Ca2VI6 in P-31m, #162
functional: PBEsol+DMFT
theoretical electronic band gap: 2.84 eV